Task: estimate the r2SCAN result for Ti<sub>3</sub>SiC<sub>2</sub> (No. 194).
Answer: average Bader charge of Ti 1.59 e, average Bader charge of Si -1.03 e and average Bader charge of C -1.88 e

Q: What does r²SCAN+rVV10 give for monoclinic (P21/c) Hf0.25Zr0.75O2 with Ti on 6.25% of the cation sites (stress-free, one quasi-random Zr23Hf7Ti2O64 cell)?
A: The average Bader charge of Ti is 2.35 e, the average Bader charge of Zr is 2.68 e, the average Bader charge of Hf is 2.72 e and the average Bader charge of O is -1.34 e.